Computed values

1. Zn2Mg2Br3Cl5 (P1, #1): PBE0 (remark: doubtful: it includes the strain energy of another functional's geometry) ΔE_mix vs. C2/m MgZnCl4 and C2/m MgZnBr4 6.777 meV/atom